Calculated properties

MACE-MPA-0 (machine-learned potential) predicts that cubic Cs₂CuI₆Ir (space group Fm3̄m, #225) (remark: without LO-TO splitting) has a highest phonon wavenumber at q = 0 (without LO–TO splitting) of 132 1/cm.
r2SCAN+rVV10 predicts that γ-Cl₂Pd (space group P2₁/c, #14) has a bulk modulus B of 28 GPa.